A Zn atom (bonded to 4 O; 2.41 Å from the defect) at an O vacancy holding one H (charge +1; as H on metal; the missing O was bonded to 1 In, 1 Ga and 1 Zn; nearest metals Ga at 1.7 Å, In at 2.3 Å, Zn at 2.4 Å, In at 3.3 Å and Zn at 3.3 Å) in amorphous InGaZnO_x (In/Ga/Zn molar ratio 2/1/2) was studied in HSE06 on r²SCAN geometries (remark: such values missed their lab check; a learned potential made the glass), where its C_Q (e²qQ/h) of ⁶⁷Zn equals 23.6 MHz.
A Zn atom (bonded to 4 O; 2.70 Å from the defect) at an O vacancy holding two H (charge 0; as two H on metals; the missing O was bonded to 1 In and 2 Zn; nearest metals Zn at 1.9 Å, In at 2.1 Å, Zn at 2.1 Å, Zn at 2.8 Å and Zn at 3.0 Å) in amorphous In-Ga-Zn oxide (In:Ga:Zn = 5:1:6) was studied in DFT (r2SCAN) (remark: such values missed their lab check; a learned potential made the glass; includes a lasting rearrangement of the glass), where its C_Q (e²qQ/h) of ⁶⁷Zn equals 33.0 MHz and its electric field gradient asymmetry parameter equals 0.40.
Within DFT (r2SCAN), a Zn atom (bonded to 4 O; 2.56 Å from the defect) at interstitial H (charge +1; as a hydroxyl; nearest metals Zn at 2.4 Å, Zn at 2.6 Å, Zn at 3.1 Å, Ga at 3.1 Å and Zn at 3.1 Å) in a-GaZnO (Ga:Zn = 1:5) (remark: such values missed their lab check; a learned potential made the glass) is found to have a C_Q (e²qQ/h) of ⁶⁷Zn of 17.2 MHz and an electric field gradient asymmetry parameter of 0.60.
A Zn atom (bonded to 4 O; 2.83 Å from the defect) at interstitial H (charge -1; as a hydroxyl; nearest metals In at 2.4 Å, In at 2.5 Å, Zn at 2.6 Å, Zn at 2.8 Å and In at 3.0 Å) in a-InZnO (In:Zn = 1:3) was studied in DFT (r2SCAN) (remark: such values missed their lab check; a learned potential made the glass; it may ionize in a larger cell; metals trap two of the electrons, and in HSE06 such forms are almost never as stable as charge +1), where its C_Q (e²qQ/h) of ⁶⁷Zn equals 28.3 MHz and its electric field gradient asymmetry parameter equals 0.51.
A Zn atom (bonded to 4 O; 3.86 Å from the defect) at interstitial H (charge -1; as a hydroxyl; nearest metals Zn at 2.4 Å, Zn at 2.5 Å, Zn at 2.7 Å, Zn at 2.8 Å and In at 2.8 Å) in a-InZnO (In:Zn = 1:5) was studied in HSE06 on r²SCAN geometries (remark: such values missed their lab check; a learned potential made the glass; it may ionize in a larger cell; metals trap two of the electrons, and in HSE06 such forms are almost never as stable as charge +1; includes a lasting rearrangement of the glass), where its C_Q (e²qQ/h) of ⁶⁷Zn equals 19.4 MHz.
Within DFT (r2SCAN), a Zn atom (bonded to 4 O; 3.79 Å from the defect) at interstitial H (charge -1; as H on metal; nearest metals Zn at 1.6 Å, Zn at 1.6 Å, Ga at 3.0 Å, Zn at 3.5 Å and Zn at 3.6 Å) in amorphous Ga-Zn oxide (Ga:Zn = 1:2) (remark: such values missed their lab check; a learned potential made the glass; usually not the lowest form at this charge; includes a lasting rearrangement of the glass) is found to have a C_Q (e²qQ/h) of ⁶⁷Zn of 22.7 MHz and an electric field gradient asymmetry parameter of 0.43.
Within LAK on r²SCAN geometries, a Zn atom (bonded to 4 O; 3.31 Å from the defect) at interstitial H (charge -1; as H on metal; nearest metals Zn at 1.6 Å, In at 1.8 Å, Zn at 2.3 Å, Zn at 3.3 Å and In at 3.4 Å) in amorphous In-Zn oxide (In:Zn = 1:2) (remark: such values missed their lab check; a learned potential made the glass; usually not the lowest form at this charge) is found to have a C_Q (e²qQ/h) of ⁶⁷Zn of 17.5 MHz.
Within LAK on r²SCAN geometries, a Zn atom (bonded to 4 O; 3.20 Å from the defect) at interstitial H (charge +1; as a hydroxyl; nearest metals Zn at 2.5 Å, In at 2.6 Å, In at 2.7 Å, In at 3.1 Å and Zn at 3.1 Å) in amorphous In-Zn oxide (In:Zn = 2:1) (remark: such values missed their lab check; a learned potential made the glass; includes a lasting rearrangement of the glass) is found to have a C_Q (e²qQ/h) of ⁶⁷Zn of -22.6 MHz.